Computed values

With r²SCAN0, we obtain for In₄Ga₃AlSb₈ (space group P4̄m2, tetragonal) (remark: doubtful) a k (589 nm) of 0.313 and an index of refraction at 193 nm of 1.326.

With PBEsol, we obtain for RuPt8 (space group I4/mmm) (remark: doubtful) a k (589 nm) of 5.350, an index of refraction at 193 nm of 1.197 and a k (193 nm) of 1.396.

With PBEsol, we obtain for InGa₃PSb₃ (space group Amm2, orthorhombic) ((100) in-plane biaxial strain of -1.5%) (remark: doubtful) a k (589 nm) of 1.617.

With PBEsol, we obtain for Pb₂Sn₂STe₃ (space group P4mm, tetragonal) (remark: doubtful) a k (589 nm) of 5.004.

With r2SCAN, we obtain for Hf₂ZrVO₈ (space group P4̄2m, tetragonal) a k (589 nm) of 0.027 and an index of refraction at 193 nm of 2.406.

Calculations on Cd₃MnS₃Se (space group P4/mmm, tetragonal) with TM (remark: not the ground state; doubtful) yield a k (589 nm) of 0.097.

Calculations on Nb₃WC₂N₂ (space group P3m1, trigonal) with r2SCAN (remark: doubtful: two programs disagree under PBEsol) yield a k (589 nm) of 1.815.

Calculations on Ag₄C₄N₄Te₃S (space group Pm, monoclinic) ((001) biaxial strain, ε∥ = +4.5%, ε⊥ = 0) with GW (G₀W₀@HSE06) (remark: doubtful) yield a k (589 nm) of 0.000.

With PBEsol, we obtain for Au₂CdSiS₃Se (space group Cm, monoclinic) (remark: doubtful: two programs disagree under PBEsol) a k (589 nm) of 0.542.

With HSE06, we obtain for In₃PAsSb (space group Pm, monoclinic) (under uniaxial strain of -3.6% in the [100] direction) (remark: doubtful) a k (589 nm) of 0.732.

Calculations on In₂GaP₂As (space group Immm, orthorhombic) (10 GPa) with PBEsol (remark: doubtful) yield a k (589 nm) of 2.576.

With PBEsol, we obtain for Pt4NiCu5 (space group P4/mmm) (+2% biaxial strain in the (001) plane) (remark: doubtful) a k (589 nm) of 3.612.